Computed values

DD-PBE0 on HSE06 geometries run on bixbyite In2O3 (Ia-3), Zr on In's site next to a vacancy of In, charge -1, spin 1/2, on the In site with 6 O at a mean 2.18 Å and the In site with 6 O at a mean 2.19 Å, about C1 symmetry, nucleus: In with 6 O at 2.10 to 2.27 Å, 2.22 Å from the atom with the most spin (remark: this charge is never the stable one; the sign means little, as η is near 1) finished: quadrupole coupling eQVzz/h of ¹¹⁵In = 192 MHz